DFT results

| Crystal | Space group | System | Theory | Result |
|---|---|---|---|---|
| CdZn₄Se₄S | Imm2, no. 44 | - | r2SCAN+rVV10 | formation energy per atom -0.82 eV per atom |
| SrLaMnSbO₆ | P2₁, no. 4 | neutral oxygen vacancy defect, O-rich growth conditions | r2SCAN+U | formation energy E_f 4.23 eV |
| Ga2SbAs | I-42d | - | r2SCAN+rVV10 | atomic volume 25.3 Å3/atom |
| MoB3 | R-3m | dilute Sb solute | DFT-r2SCAN | Sb solution energy E_sol 5.58 eV; enthalpy of solution of Sb at saturation 5.58 eV; Sb-induced volume change per dopant atom 6.7 Å^3 |
| CdAlBiTe | R3m, no. 160 | - | DFT-HSE06 | formation energy per atom -0.31 eV per atom |
| fluorite-type PtGa2 | Fm-3m | - | r2SCAN+rVV10 | density 10.75 g/cm³; ΔE vs. competing phases 10 meV per atom; cohesive energy Ec 4.67 eV per atom; density of states at the Fermi level 0.35 per eV per atom |
| Bi₂Sb₂S₃(101̄7) slab | R3̄m, no. 166 | - | r2SCAN+rVV10 | specific surface energy 0.60 J m-2 |
| Ba₃Ge₂S₇ | P2₁/c, no. 14 | - | an optimally tuned hybrid (PBE-based, with a spin-orbit correction) | calculated Eg,dir − Eg,fund (OT hybrid functional) 0.14 eV |
| ZnCoB4C16N16 | P-3m1 | - | r2SCAN+rVV10 | formation energy per atom 0.23 eV per atom |
| Cs₃Ag₂F₆ | I4/mmm, no. 139 | - | r2SCAN+rVV10 | atomic volume 20.5 Å3/atom |
| Li₄Ni₃Fe₃Sn₂O₁₆ | Cm, no. 8 | - | r2SCAN+U | K0 153 GPa |
| TbPt₂Be₂ | I4/mmm, no. 139 | - | DFT-r2SCAN | atomic volume 15.6 Å3/atom |
| Ti4Ni2P3 | Amm2 | interstitial O | DFT-r2SCAN | single-atom oxygen binding energy in the host 2.18 eV; relaxation volume Ω_rel of an interstitial oxygen atom 8.8 Å^3; change in total magnetization of the cell upon insertion of one O atom 0.00 Bohr magnetons |
| BaAu5 | P6/mmm | - | DFT-r2SCAN | G 18 GPa; Young's modulus 52 GPa |
| LaRhGe2 | Cmcm | - | DFT-r2SCAN | G 43 GPa; Young's modulus 114 GPa |
| Al₂S₃ | R3̄c, no. 167 | - | the study of doping limits (r2SCAN, against HSE06's band edges) | n-type Fermi-level limit below EC 0.64 eV; VBM-referenced Fermi energy at the hole-doping limit 0.50 eV; higher of the two doping limits, each measured into the gap from its band edge 0.64 eV |
| Mg₂Hg₃Se₅ | I4̄m2, no. 119 | - | DFT-HSE06 | calculated band gap 1.09 eV |
| Li4Ag4In | P-3m1 | - | DFT-r2SCAN | K0 48 GPa |
| AcBi₃S₆ | P2₁/m, no. 11 | - | DFT-r2SCAN | formation energy per atom -0.97 eV per atom |
| pyrite-type NiP₂ | - | oxygen interstitial | DFT-r2SCAN | single-atom oxygen binding energy in the host 0.08 eV; relaxation volume Ω_rel of an interstitial oxygen atom 12.3 Å^3; change in total magnetization of the cell upon insertion of one O atom 0.00 Bohr magnetons |
| Mg₄MnTe₄Se | I4̄, no. 82 | - | r2SCAN+rVV10 | largest atomic magnetic moment 4.40 Bohr magnetons; μ_0M_s 0.00 T; ferromagnetic stabilization energy relative to the lowest competing magnetic order -1 meV per magnetic atom |
| Cu₂HgSiTe₃S | Cm, no. 8 | fluorine interstitial | the study of a defect (r2SCAN+rVV10, against HSE06's band edges) | energy of formation of the defect with the Fermi energy at the gap centre, in the growth limit that favours it 1.35 eV; ΔEf of the interstitial (EF at mid-gap, μ of the pure element) -2.83 eV |
| In₂₇P₂₆N | F4̄3m, no. 216 | - | DFT-HSE06 | calculated band gap 0.90 eV |
| CdZn₄Te₅ | I4̄, no. 82 | - | r2SCAN+rVV10 | total magnetic moment per atom 0.00 Bohr magnetons per atom |
| HfTa₃Si₂ | Fmm2, no. 42 | - | DFT-r2SCAN | minimum swap energy ΔE_swap over pairs of unlike atoms -0.06 eV |
| AgSn₂Te₃ | Immm, no. 71 | - | r2SCAN+rVV10 | formation energy per atom -0.22 eV per atom |
| Ba3SrNb2O9 | P63/m | - | DFT-r2SCAN | K0 90 GPa |
| Ba₃In₂O₅Cl₂ | I4/mmm, no. 139 | - | DFT-r2SCAN | formation energy per atom -2.52 eV per atom |
| Pb₂As₂Te₅ | P3̄m1, no. 164 | - | r2SCAN+rVV10 | atomic volume 30.5 Å3/atom |
| Mg₄OF₆ | P4₂/nmc, no. 137 | - | DFT-r2SCAN | total magnetic moment per atom 0.00 Bohr magnetons per atom |
| Tc₃NiP₄(010) slab | Pm, no. 6 | slab: large | DFT-r2SCAN | r²SCAN adsorption energy of N -0.32 eV; r²SCAN adsorption energy of O -0.04 eV; r²SCAN adsorption energy difference ΔE_N* − ΔE_O* -0.281 eV |
| Na₂BeSiO₄ | P2₁/c, no. 14 | - | DFT-r2SCAN | density 2.85 g/cm³; ΔE vs. competing phases -19 meV per atom; cohesive energy Ec 5.43 eV per atom |